Simulation summary

Compound, Functional, Remark, Transition-state energy relative to the separately adsorbed reactants [eV]
cyclo[CCCH2CH2CCCH2CH](ads) + O(ads) → cyclo[CCCH2CH2CCCHCH](ads) + OH(ads) on Ru(0001), RPBE//rev-vdW-DF2, -, 1.67
the reaction Al(CH3)3* + MoO2Cl2* → Al(CH3)3Cl* + MoO2Cl* on Mo(110), rev-vdW-DF2, "this method missed its lab check; only an estimate, as no saddle converged", 0.88